Computed values

| crystal | system | theory | quadrupole coupling constant CQ(²⁷Al) [MHz] | ∫(ρ↑ − ρ↓) dV over the atom's Voronoi cell [electrons] |
|---|---|---|---|---|
| wurtzite AlN | complex of a scandium-on-aluminum substitution and a native nitrogen interstitial, charge +1, spin 1, about Cs symmetry, nucleus: Al with 4 N at 1.86 to 1.94 Å, 4.41 Å from the atom with the most spin | PBEsol on HSE06 geometries | -4.33 | 0.004 |
| alpha-Al₂O₃ | technetium-on-aluminum substitution, charge 0, spin 1, about C1 symmetry, nucleus: Al with 6 O at 1.85 to 1.98 Å, 3.51 Å from the atom with the most spin | r²SCAN on HSE06 geometries | 1.76 | 0.004 |